Computed values

Formula & Space group & Case & Method & Remark & Result \\
\hline
clean Si(001) 2×1 & - & reaction Ga(CH3)3(g) → Ga(CH3)2* + CH3* (dissociative adsorption; the two halves go to the two atoms of one dimer) at whichever two nearby dimer atoms give the lowest path (bare Si and bare Si), slab model with a 2.36 nm² lateral cell & HSE06-D3(BJ)//r2SCAN+rVV10 & not checked against measurements & adsorption energy before reaction (negative if bound) -0.55 eV; reaction energy ΔE, separated reactants → product -2.98 eV \\
w-GaN:Sc with Sc at 8.33% of cation sites & - & film orientation (0001), -1% biaxial strain, Ga44Sc4N48 simulation cell, one quasi-random structure & r2SCAN+rVV10 & not checked against measurements & thickness-mode electromechanical coupling coefficient kt² 1.8 % \\
amorphous SiO2 with 4.1 F per nm² & - & O atom (in C4H12HfO4; bonded to C and Hf, and to Si of the surface) of reacted Hf(OMe)4 (split into C3H9HfO3 (on O) and CH3O (on Si)), coverage 0.69 per nm² & r2SCAN ΔSCF on r2SCAN+rVV10 geometries & its lab check passed, but had no case like this; one small patch, and a learned potential made the glass; the surface is metastable, as it has a lower form; other products may be lower & O 1s BE (vs. E_vac of the adsorbate-free surface, one-point calibration to experiment) 538.87 eV; ΔBE(O 1s) vs. the substrate peak 0.07 eV; O 1s initial-state shift vs. the substrate line 0.36 eV; O 1s XPS shift due to final-state effects, measured from the substrate's own peak -0.29 eV \\
InGaZnO4 (indium gallium zinc oxide) & P2/m, #10 & defect pair of an aluminum atom occupying a zinc lattice site and an oxygen interstitial (Al_Zn–O_i), ordered cations, ground-state configuration in each charge state & DFT (r2SCAN) & not checked against measurements & P_min (q = +1, E_F at VBM), lowest principal value of the elastic dipole tensor P_ij (P > 0 for expansion) 5.9 eV; middle of the three eigenvalues of the elastic dipole P, charge state q = +1, Fermi level pinned at the VBM, P > 0 for expansion 7.7 eV; largest principal value of the elastic dipole tensor in charge state +1 with the Fermi level at the VBM (positive for lattice expansion) 15.6 eV \\
amorphous mixed oxide of indium, gallium and zinc in the atomic proportions 1:3:2 & - & O atom (bonded to 2 Ga and 1 Zn; 3.23 Å from the defect) at interstitial H (charge -1; as H on metal; nearest metals Zn at 1.6 Å, Ga at 1.8 Å, Zn at 2.8 Å, Zn at 2.9 Å and Ga at 2.9 Å) & DFT (r2SCAN) & not checked against measurements; a learned potential made the glass; usually not the lowest form at this charge; without the cell's charged background, about 0.2 eV higher per unit of positive charge; with the core hole its sign may differ & initial-state O 1s core-level binding energy shift relative to the O average in the defect-free film -0.12 eV; ΔE_B(O 1s, initial state) with respect to the same site in the defect-free cell -0.07 eV \\
reaction Si(CH3)(OC(CF3)(CHC(CF3)(O)))* → hfac* + SiCH3* on Ir(111) & - & hfac: hexafluoroacetylacetonate & optB88-vdW//rev-vdW-DF2 & not checked against measurements & Δ_rE for separately adsorbed species 0.38 eV \\
H2SO4-induced splitting of the Si–N bond in a water-solvated silicon nitride cluster (Si(NH2)2(OH)-NHSiH3) & - & 3 more waters included explicitly, 1 mol dm⁻³ etchant with its components already associated, proceeds associatively & ωB97M-V/SMD//B3LYP-D4 & this method missed its lab check; probably overstates the barrier, as another protonated group would leave first; ωB97M-V's Si-N barriers are far below those from measured etch rates & Gibbs free energy barrier at 25 °C (largest rise from the reactants or any preceding minimum) 38.2 kJ/mol; log₁₀(k_TST/s⁻¹) per bond (25 °C, [preassociated etchant] = 1 M) 6.1 \\
β-phase PbF2(111) & - & reaction Pb* + 2 F* + Sn(acac)2(g) → Pb vacancy + PbF(acac)(g) + SnF(acac)(g) at a top Pb atom (originally bonded to 7 F), periodic surface cell, 1.35 nm² in area & r2SCAN+rVV10 & this method missed its lab check on which materials etch; the vacancy's form may be peculiar to r2SCAN+rVV10 & total reaction energy per atom removed 2.22 eV \\
the gas-phase dissociative ionization e⁻ + IrHF → IrH⁺ + F + 2 e⁻ & - & - & PBE0-D3(BJ)//ωB97X-D3(BJ) & not checked against measurements; a ground state's spin is unsure & thermodynamic threshold (T = 0 K) 12.65 eV \\
reaction Cu(dmap)2* → Cu(CH3N(CH3)CH2C(CH3)O)(dmap)* + H* on Cu(111) & - & dmap: 1-dimethylamino-2-propoxide & rev-vdW-DF2 & this method missed its lab check & transition-state energy relative to the adsorbed reactant 0.81 eV; transition-state energy relative to the gas-phase reactant -1.44 eV \\
Co(0001) (clean surface) & - & reaction AlMe2(OiPr) → AlMe(OiPr)* + Me* (AlMe2(OiPr) = isopropoxodimethylaluminium), 0.84 nm² periodic slab, gas held at 10 Pa & transition-state theory on r2SCAN+rVV10 & this method missed its lab check on sticking probabilities; no saddle was found; the product can fall back, so it assumes a further step that takes 1 s & log10(r_net / s⁻¹) per site at 150 °C, competing reactions neglected 4.4; log10(r_net / s⁻¹) per site at 250 °C, competing reactions neglected 4.3; log10(r_net / s⁻¹) per site at 350 °C, competing reactions neglected 3.4; log10(r_net / s⁻¹) per site at 450 °C, competing reactions neglected 0.9 \\
CH3NH2 adsorbed on Al3Sc(111) exposing both Al and Sc atoms & - & - & RPBE//rev-vdW-DF2 & the same calculation in rev-vdW-DF2 missed its lab check on binding energies & adsorption Gibbs free energy ΔG_ads(T, p) at T = 200 °C and p = 10 Pa, harmonic approximation 0.56 eV; adsorption Gibbs free energy ΔG_ads(T, p) at T = 300 °C and p = 10 Pa, harmonic approximation 0.80 eV; adsorption Gibbs free energy ΔG_ads(T, p) at T = 400 °C and p = 10 Pa, harmonic approximation 1.03 eV \\
Ni(CO)2(PH3) → Ni(CO)2 + PH3 (gas phase) & - & - & r2SCAN-D4//ωB97X-D3(BJ) & not checked against measurements & 0 K bond dissociation energy 1.33 eV \\
a-Si3N4 with 4.3 NH2/nm² and 4.3 NH/nm² & - & reaction N-H* + Hf(NMe2)4 → N-Hf(NMe2)3* + HNMe2 (Hf(NMe2)4 = tetrakis(dimethylamido)hafnium) at a full inhibitor layer of 2,2,6,6-tetramethyl-3,5-heptanedione (enol) (bound by Hthd + NH2* → C11H19O2* + NH3; 1.7 per nm²), 1.16 nm² periodic slab, gas held at 10 Pa & transition-state theory on optB88-vdW//r2SCAN+rVV10 & not checked against measurements; from a constrained structure, not a true saddle; its edge-sharing tetrahedra may be unusually reactive; one patch of a glass that a learned potential made; the final products' energy is unknown; the slab has a lower form; with estimated vibrations & log10(r_net / s⁻¹) per site at 150 °C, competing reactions neglected -71.9; log10(r_net / s⁻¹) per site at 250 °C, competing reactions neglected -59.5; log10(r_net / s⁻¹) per site at 350 °C, competing reactions neglected -51.0 \\
O vacancy near the interface of the (001) face of monoclinic HfO2 on amorphous SiO2 & - & site 1.5 Å inside monoclinic HfO2, counted from interface 1, coordinated to 3 Hf & hybrid DFT (HSE06) & one site in one model; this method missed its lab check & optical charge-transition level (0 → -1) above E_V of m-HfO2 6.10 eV; energy gained by relaxing the defect in charge state -1 from the geometry of charge state 0 0.66 eV; optical charge-transition level (-1 → 0) above E_V of m-HfO2 4.51 eV; energy gained by relaxing the defect in charge state 0 from the geometry of charge state -1 0.93 eV; mass-weighted structural difference between the equilibrium geometries in charge states 0 and -1 2.9 amu^½ Å \\
gas-phase reaction GeH4 + H2S → GeH3(SH) + H2 & - & - & CCSD(T)//PBE0-D3(BJ) & not checked against measurements & ΔH(298 K) of reaction -22.9 kJ/mol \\
isolated slab with 6 metal-atom layers built from bulk antipolar Pbca HfO2 in the (001) orientation & - & 2 adsorbed HF per face per 52 Å² surface unit cell, indices based on a 10.0 × 5.2 × 5.0 Å unit cell & r2SCAN+rVV10 & not checked against measurements & bond length averaged over surface fluorine atoms attached to 1 cation 1.91 Å; average Bader charge of surface F bonded to 1 cation -0.70 e; average metal–oxygen bond distance for surface O bonded to 3 cations 2.08 Å; mean QTAIM charge of surface O with 3 nearest-neighbour cations -1.27 e; average metal–oxygen bond distance for surface O bonded to 4 cations 2.19 Å; mean QTAIM charge of surface O with 4 nearest-neighbour cations -1.35 e \\
an adlayer of atomic C on Rh(211) & - & 1.07 nm² cell & optB88-vdW//rev-vdW-DF2 & - & E_form per adsorbate (mean, 0.9 nm⁻², reference states CH4(g), H2(g)) 1.07 eV; E_form per adsorbate (mean, 3.7 nm⁻², reference states CH4(g), H2(g)) 1.29 eV \\
neutral Ni atom interacting with a neutral Tl atom in vacuum & - & lowest state found, head-on (180° c.m. scattering), c.m. energies & scalar-relativistic LDA & not checked against measurements & closest-approach distance at 300 eV 0.893 Å; closest-approach distance at 1000 eV 0.663 Å; closest-approach distance at 3000 eV 0.4877 Å \\
amorphous In-Ga-Zn oxide (In:Ga:Zn = 1:1:2) & - & O atom (bonded to 2 In and 2 Zn; 3.99 Å from the defect) at interstitial H (charge +1; as a hydroxyl; nearest metals Ga at 2.4 Å, Zn at 2.5 Å, Ga at 3.2 Å, In at 3.3 Å and In at 3.6 Å) & HSE06 on r2SCAN geometries & such values missed their lab check; a learned potential made the glass & nuclear quadrupole coupling constant C_Q of ¹⁷O 2.39 MHz \\
gaseous BH3(NH3)⁺ & - & doublet, cation of: amminetrihydridoboron & ωB97X-D3(BJ) & - & largest H–B–N bond angle 119 ° \\
Mo3Al & Pm-3n, #223 & copper atom occupying an aluminum lattice site (Cu_Al) & DFT (PBEsol) & not checked against measurements & defect formation energy relative to the lowest-energy Cu site at the Mo-rich limit where a native defect becomes spontaneous 0.00 eV; defect formation energy relative to the lowest-energy Cu site at the Al-rich limit where a native defect becomes spontaneous 0.42 eV; formation energy relative to the most stable Cu site, at the midpoint of the chemical potential range 0.00 eV \\
dissociative electron attachment to gas-phase PtO producing Pt⁻ and O & - & - & r2SCAN-D4//ωB97X-D3(BJ) & not checked against measurements; includes a large, rough spin-orbit shift & thermodynamic threshold (T = 0 K) 2.54 eV \\
decomposition of surface-bound RuH2(PF3)4 to surface-bound RuH2(PF3)3 and PF3 on aluminum-terminated RuAl(100) & - & - & harmonic transition-state theory on rev-vdW-DF2 & this method missed its lab check on barriers; an adsorbate has partly split; only an estimate, as no saddle converged & log₁₀(k_−1/s⁻¹), reverse step, per site with θ = 1 for each reacting adsorbate, T = 300 °C -8.5 \\
CsCl-type RhZn & - & (110) surface orientation, in-plane transport direction orthogonal to [001], no grain boundaries, purely diffuse surface scattering & r2SCAN + a Boltzmann size-effect model & not checked against measurements; its bulk resistivity comes from a calculation that missed its lab check & square-wire resistivity at 295 K and 5 nm linewidth 19.2 uOhm cm; square-wire resistivity at 295 K and 10 nm linewidth 11.8 uOhm cm; square-wire resistivity at 295 K and 20 nm linewidth 8.02 uOhm cm \\
the gas-phase reaction Al(CH3CH(CH3)O)(CH3)2 + B(OH)(OSiH3)2 → Al(OB(OSiH3)2)(CH3CH(CH3)O)(CH3) + CH4 & - & second reactant: a molecular model of boron's hydroxyl; surface modeled: silica & ωB97M-V//ωB97X-D3(BJ) & not checked against measurements; the new group bends back onto the metal, which a surface may not allow & molar reaction enthalpy Δ_rH at T = 298 K -171.1 kJ/mol; Gibbs free energy of the products relative to the reactants at 100 °C and 1 bar -143.0 kJ/mol; Gibbs free energy of the products relative to the reactants at 200 °C and 1 bar -135.1 kJ/mol; Gibbs free energy of the products relative to the reactants at 300 °C and 1 bar -127.0 kJ/mol; Gibbs free energy of the products relative to the reactants at 400 °C and 1 bar -118.9 kJ/mol \\
reaction CH2FCH2F(g) + e⁻ → CH2FCH2(g) + F⁻(g) & - & parent molecule: 1,2-difluoroethane & r2SCAN-D4//ωB97X-D3(BJ) & not checked against measurements & thermodynamic threshold (T = 0 K) 1.30 eV \\
PtSi (platinum monosilicide) & Pnma, #62 & freestanding 1.08-nm-thick (010)-oriented thin film, 6-monolayer film, J ∥ [001], 300 K & DFT (r2SCAN) & not checked against measurements & ballistic conductance per unit width for a Fermi level shift of -0.2 eV 3.42 G₀/nm; ballistic conductance per unit width for a Fermi level shift of -0.1 eV 4.42 G₀/nm; ballistic conductance per unit width for a Fermi level shift of +0.1 eV 4.92 G₀/nm; ballistic conductance per unit width for a Fermi level shift of +0.2 eV 5.04 G₀/nm \\
Si0.5Ge0.5(100)-(2×1), with one F on each dimer atom & - & etch step F(g) → F (on its neighbour Ge), with none of the surface's bonds parted (the first reaction of F• near the Ge-Ge back bond of (*Ge)GeF3; once the site has reacted with 2 F2), 1.22 nm² cell & RPBE//r2SCAN+rVV10 & r2SCAN+rVV10 missed its lab check on barriers; a barrierless path may exist; a lower path may exist; another bond may react more easily; its electronic state is in doubt; one random arrangement of the alloy; semilocal DFT tends to lower or remove radicals' barriers; the etchant has already bound at the start; the product is barely a minimum; the saddle covers only part of the step; the saddle may be that of another motion & energy barrier for the back reaction -0.01 eV \\
wurtzite gallium mononitride & - & defect pair of a tin atom occupying a gallium lattice site and a hydrogen interstitial (Sn_Ga–H_i), charge 0, atom: N with 3 Ga at 1.96 to 1.97 Å and 1 Sn at 2.11 Å, 2.1 Å from the defect & r2SCAN ΔSCF & such values missed their lab check & N 1s core-level shift relative to the perfect crystal 0.20 eV; initial-state term of ΔE_B(N 1s) (defective minus perfect crystal) 0.33 eV; ΔE_B(N 1s) due to final-state effects (vs. the pristine host) -0.13 eV \\
zinc-blende carborundum & - & copper interstitial (Cu_i), charge state +1, free-carrier scattering neglected, defect concentration 1 × 10²⁰ cm⁻³ & r2SCAN + T-matrix and Boltzmann transport & this method missed its lab check on dopants that give free carriers; the defect's scattering is probably a little low & average phonon-defect scattering rate at 2 THz due to force-constant changes only 0.097 ns⁻¹; average phonon-defect scattering rate at 3 THz due to force-constant changes only 0.56 ns⁻¹; average phonon-defect scattering rate at 4 THz due to force-constant changes only 2.1 ns⁻¹; average phonon-defect scattering rate at 6 THz due to force-constant changes only 15 ns⁻¹; average phonon-defect scattering rate at 8 THz due to force-constant changes only 59 ns⁻¹; average phonon-defect scattering rate at 12 THz due to force-constant changes only 90 ns⁻¹ \\
hydroxylated α-Al2O3(0001), with 15.3 bridging OH per nm² & - & O atom (bonded to C and Hf) of intact adsorbed Hf(OMe)4, coverage 0.73 per nm² & PBEsol ΔSCF on r2SCAN+rVV10 geometries & its lab check passed, but had no case like this & O 1s BE (vs. E_vac of the adsorbate-free surface, one-point calibration to experiment) 534.68 eV; ΔBE(O 1s) vs. the substrate peak 0.34 eV \\